DFT results

compound	system	theory	remark	reaction energy (each species adsorbed separately) [eV]
reaction cyclo[CCCHCHCH]* → CCHCHCHC* on Mo(110) precovered with 10.7 O per nm²	slab area 1.12 × 10⁻¹⁴ cm² per cell	RPBE//rev-vdW-DF2	not checked against measurements; the layer rearranges into a higher form than its reference, and a lower one may exist; the layer has a lower arrangement that the search missed	0.20